Task: estimate the r²SCAN result for Ga2AlN3 (space group C222).
Answer: volume 11.1 Å³ per atom